First-principles data

formula  space group  case  functional  remark  surface formation energy [J m-2]
LaCu2  P6/mmm  (10-11) surface, 10.5 Å film  AM05  doubtful: it includes the strain energy of another functional's geometry  1.11
orthorhombic silver indium disulfide  -  (010) facet, 16.3 Å thick film  DFT-LDA  doubtful: it includes the strain energy of another functional's geometry  0.47
rock-salt TiN  Fm-3m  (001) surface, 6.4 Å film  SevenNet-l3i5 (machine-learned potential)  -  1.64
dicesium oxide  R3̄m  (112̄0) facet, 4.3 Å thick film  SevenNet-l3i5 (machine-learned potential)  -  0.16